First-principles data

| Crystal | System | Method | Remark | Electron affinity (EA) [eV] |
|---|---|---|---|---|
| MoSSe | two-dimensional (2D) nanosheet, uniaxially strained by +3.6% along a shortest lattice vector, transverse dimensions unchanged | HSE06 | doubtful | 4.0 |
| ZrS$_{3}$ | two-dimensional (2D) nanosheet | LDA | - | 5.2 |
| ZrPtS$_{2}$Se$_{2}$ | two-dimensional (2D) nanosheet, in-plane uniaxial ε = +3%, ⊥ shortest lattice translation, other dimensions kept constant | HSE06@PBE | doubtful | 4.7 |
| InS | sheet, +1.5% uniaxial strain in its plane, at right angles to a shortest lattice vector, other dimensions held | PBE | - | 4.7 |
| BiAsSeTe$_{2}$ | two-dimensional (2D) nanosheet, constrained to the BiInSeTe$_{2}$ lattice | PBE | doubtful | 4.9 |
| GaSe | two-dimensional (2D) nanosheet | LDA | - | 3.9 |
| MoSeTe | two-dimensional (2D) nanosheet | optB88-vdW | doubtful | 4.4 |
| ordered Hf$_{0.5}$Zr$_{0.5}$S$_{2}$ | two-dimensional (2D) nanosheet | optB88-vdW | - | 5.5 |
| MoTe$_{4}$Br | two-dimensional (2D) nanosheet, -1% in-plane uniaxial strain perpendicular to the shortest lattice vector | PBE | - | 4.1 |
| BiSb3Se2Te4 | sheet, +0.5% uniaxial strain along a shortest lattice vector | PBEsol | - | 4.5 |
| TiSnS$_{4}$ | two-dimensional (2D) nanosheet | PBE | - | 6.3 |
| PbO | sheet | SCAN | - | 2.0 |
| ordered Sn$_{0.5}$Si$_{0.5}$SSe | two-dimensional (2D) nanosheet, constrained to the SnGeS$_{2}$Se$_{2}$ lattice | PBEsol | doubtful | 6.1 |
| W$_{2}$MoTe$_{2}$SSe$_{3}$ | two-dimensional (2D) nanosheet, in-plane strain: +0.75%, biaxial | PBEsol | doubtful | 3.8 |
| Ge4NBr4Cl | sheet | PBE | doubtful | 3.4 |
| BiSbSe$_{3}$ | two-dimensional (2D) nanosheet | HSE06@PBE | doubtful | 4.7 |
| SnPtSe$_{4}$ | two-dimensional (2D) nanosheet, in-plane strain: +0.5%, biaxial | PBEsol | - | 4.7 |
| ordered Mo$_{0.75}$W$_{0.25}$SSe | two-dimensional (2D) nanosheet | LDA | doubtful | 3.8 |
| ordered Hf$_{0.75}$Zr$_{0.25}$Se$_{2}$ | two-dimensional (2D) nanosheet, uniaxial strain ε$_{xx}$ = +3%, x ∥ shortest lattice vector | r2SCAN | - | 5.0 |
| Na$_{2}$H$_{6}$SnO$_{6}$ | two-dimensional (2D) nanosheet | PBE | - | 1.7 |
| HfZrTiSe$_{6}$ | two-dimensional (2D) nanosheet, in-plane strain: +1.5%, biaxial | WC | - | 5.3 |
| SbInSeTe$_{2}$ | two-dimensional (2D) nanosheet | PW91 | doubtful | 4.1 |
| Si$_{3}$C$_{5}$ | two-dimensional (2D) nanosheet, in-plane strain: -1.6%, biaxial | PBE | doubtful | 4.3 |
| GaTe | two-dimensional (2D) nanosheet | HSE06@PBE | - | 3.2 |
| ordered Hf$_{0.5}$Zr$_{0.5}$SnSe$_{4}$ | two-dimensional (2D) nanosheet, constrained to the HfZrSn$_{2}$S$_{8}$ lattice | LDA | - | 5.4 |
| HfS$_{2}$ | two-dimensional (2D) nanosheet, +0.75% in-plane uniaxial strain perpendicular to the shortest lattice vector | PBE | - | 5.1 |
| InTe | two-dimensional (2D) nanosheet, constrained to the InSe lattice | PBE0@PBE | - | 2.9 |
| BO$_{2}$N | two-dimensional (2D) nanosheet, -0.5% in-plane uniaxial strain perpendicular to the shortest lattice vector | rev-vdW-DF2 | doubtful | 7.5 |
| GeSb$_{2}$S$_{4}$ | two-dimensional (2D) nanosheet | PBE | doubtful | 6.0 |
| PtSe$_{2}$ | two-dimensional (2D) nanosheet, in-plane strain: -2%, biaxial | r2SCAN | - | 4.4 |
| ordered W$_{0.5}$Mo$_{0.5}$Se$_{2}$ | two-dimensional (2D) nanosheet | HSE06 | - | 3.7 |
| Bi$_{2}$Sb$_{4}$Te$_{9}$ | two-dimensional (2D) nanosheet | HSEsol | - | 4.2 |